First-principles data

(100) t-hafnia surface, 10.7 Å film by PBEsol → electron affinity (EA) 2.00 eV; vs lab value: HfO2 (phase not stated): electron affinity 2.7 eV
(112̄0) AlBN₂ surface (R3m, #160), 4.3 Å film by HSE06@PBE → electron affinity (EA) 3.31 eV
(112̄0) ilmenite cadmium metastannate surface, 5.5 Å film by PBEsol → electron affinity (EA) 5.35 eV
W₂MoS₆ (Cm, #8), freestanding sheet, 1 layer by PBE → electron affinity (EA) 3.93 eV